bare (110)-oriented tungsten surface, surface W atom (bonded to 10 W, and to 2 C of the adsorbate; 0.2 Å above the adsorbate-free surface's top heavy atom; one of 2 alike) beside intact adsorbed MgCp2, at a coverage of 0.88/nm² / r²SCAN on r²SCAN+rVV10 geometries (remark: partly dissociated, with a bond stretched by over 18%) / initial-state Bader charge of W (no core hole) 0.32 e / final-state Bader charge of W, including the core-hole charge -0.27 e
single W impurity atom in a borosilicate glass of composition four B to 15 Si, defect charge +2, energetically preferred site of each cell, arithmetic mean over cells / DFT (r2SCAN) (remark: the glass is a bond-switching model) / Bader charge of W 1.48 e / total spin moment M_tot 4 μB
interstitial W in amorphous Ni55W45, starting positions at the largest voids, after relaxation, mean over sites / DFT (r2SCAN) (remark: a learned potential made the glass) / q_Bader(W) at the energy minimum 0.30 e / Bader volume of W at rest 15.1 Å3 / atomic magnetic moment of W at a local energy minimum 0 μB / separation of the tungsten atom from its closest neighbor in the relaxed state 2.50 Å
an extra W atom in amorphous Ta3N5, charge +6, mean over cells / DFT (r2SCAN) (remark: a learned potential made the glass; a saddle is unconfirmed) / Bader charge on the tungsten (W) atom at the migration transition state 2.44 e / transition-state total magnetic moment for migration 0.0 μB / shortest interatomic distance to W at the migration transition state 1.83 Å / strain energy of the amorphous host at the migration saddle point 11.08 eV